Simulation summary

Task: estimate the GFN1-xTB (tight binding) result for 2H-GeC.
Answer: calculated band gap 3.0 eV